Mg2HfGeO6 [R3] by RPA@r2SCAN → energy of mixing from MgGeO3 and MgHfO3 in the R-3 structure 27.75 meV/atom